Computed values

| formula | system | method | remark | Φ_(surface+adsorbate) [eV] |
|---|---|---|---|---|
| adsorbate-free Cu (111) facet | intact adsorbed (di-sec-butylamino)silane, at a coverage of 1.14/nm² | r2SCAN on r2SCAN+rVV10 geometries | - | 3.65 |
| distorted, bare (100) slab of cubic TaN | intact adsorbed AlMe2Cl, at a coverage of 0.65/nm² | r2SCAN on r2SCAN+rVV10 geometries | the thin slab distorts; the surface is metastable, as it has a lower form | 3.36 |